Simulation summary

r2SCAN gives the (001) surface of TiWTc in Cmcm a work function of 4.61 eV.
r2SCAN gives a hexagonal Hf-Ta-Mn compound Hf2TaMn3(21-30) slab in P63/mmc, No. 194 a work function of 3.88 eV.
r2SCAN gives the (1 1 1) face of monoclinic scandium zirconium oxide (Sc4ZrO) in C2/c, No. 15 a work function of 3.38 eV.
r2SCAN predicts that the (112) surface of LaIrIn2 in Pbcm has a work function of 3.73 eV.
r2SCAN predicts that a tetragonal Zr-Cu compound Zr4Cu3(1 0 1) slab in I4/mmm, No. 139 has a work function of 3.89 eV.
r2SCAN predicts that an orthorhombic Cd-In-Pb compound CdIn2Pb3(1 0 0) slab in Cmmm, No. 65 has a work function of 4.07 eV.
r2SCAN predicts that a tetragonal Mn-Fe-Al compound MnFeAl(1 1 0) slab in P4/nmm, No. 129 has a work function of 4.57 eV.
r2SCAN gives the (2 1 0) face of orthorhombic zirconium platinum germanide (ZrPtGe) in Pnma, No. 62 a work function of 4.35 eV.
r2SCAN gives a monoclinic Y-U-Ru compound Y3U2Ru4(2 0 -3) slab in C2/m, No. 12 a work function of 3.33 eV.
r2SCAN+rVV10 predicts that the (112) surface of TiW7 in P4/mmm has a work function of 4.92 eV.
r2SCAN gives the (2 1 0) face of cubic niobium aluminum carbide (Nb3Al2C) in P4132, No. 213 a work function of 4.03 eV.
r2SCAN gives a C16 Zr2Ni(3 1 2) slab (no spin) a work function of 3.75 eV.
r2SCAN gives the (1 1 0) face of tetragonal thorium rhodium silicide (ThRhSi3) in I4mm, No. 107 a work function of 4.00 eV.
r2SCAN predicts that the (112) surface of La4Cu2O in I4/mmm has a work function of 3.06 eV.
r2SCAN gives the (1 1 -1) face of monoclinic scandium cobalt silicide (Sc2Co3Si5) in C2/c, No. 15 a work function of 4.30 eV.
r2SCAN predicts that the (2 0 3) face of orthorhombic yttrium mercury sulfide (Y3HgS) in Pnma, No. 62 has a work function of 3.23 eV.
r2SCAN predicts that a monoclinic Nd-Rh-Ag compound Nd2RhAg(2 0 -1) slab in P21/m, No. 11 has a work function of 2.95 eV.
r2SCAN gives a hexagonal Cu-Hf-Ga compound Cu2HfGa(11-23) slab in P63/mmc, No. 194 a work function of 4.15 eV.
r2SCAN gives the (100) surface of Li3Mg4Ni in P4/mmm (no spin) a work function of 3.04 eV.
r2SCAN+rVV10 predicts that the (0001) face of hexagonal lithium niobium boride (LiNb2B6) in P6/mmm, No. 191 has a work function of 3.15 eV.
r2SCAN predicts that the (201) surface of Nb2NiSi2 in P4/mbm (no spin) has a work function of 4.55 eV.
r2SCAN gives an orthorhombic La-Ni-Cd compound La2Ni2Cd3(1 1 1) slab in Cmmm, No. 65 (no spin) a work function of 3.16 eV.
r2SCAN gives the (100) surface of Sr2MnRuO6 in I4/m a work function of 4.76 eV.
r2SCAN gives the (20-21) surface of LaCo2Ga9 in P6/mmm (no spin) a work function of 4.30 eV.
r2SCAN gives the (1 0 5) face of tetragonal uranium iridium silicide (UIr2Si2) in I4/mmm, No. 139 a work function of 3.85 eV.
r2SCAN predicts that an orthorhombic Mg-Pt-Ga compound Mg2Pt2Ga(1 1 2) slab in Immm, No. 71 has a work function of 4.21 eV.
r2SCAN predicts that an orthorhombic Y-Cd-Pb compound Y2CdPb3(1 5 1) slab in Cmmm, No. 65 has a work function of 3.63 eV.
r2SCAN gives a monoclinic Ba-Ag-Zn compound Ba3Ag3Zn(1 1 3) slab in C2/m, No. 12 a work function of 2.53 eV.
r2SCAN predicts that a monoclinic Tc-Pd-Pt compound Tc2PdPt8(1 1 2) slab in C2/m, No. 12 has a work function of 5.46 eV.
r2SCAN predicts that the (1 1 0) face of cubic gadolinium magnesium oxide (Gd3MgO) in Pm-3m, No. 221 has a work function of 3.07 eV.
r2SCAN gives an orthorhombic lutetium nickelate(1 1 1) slab a work function of 5.98 eV.
r2SCAN gives a trigonal Ti-Ta-Nb compound TiTa6Nb2(01-13) slab in P-3m1, No. 164 a work function of 4.74 eV.